First-principles data

Co-Cu compound Co2Cu [P2/m], (0 0 1) surface plane, 12.1 Å thick film by DFT-PBE => calculated E_g 0.00 eV
L12 SnMg3 by WC => calculated E_g 0.00 eV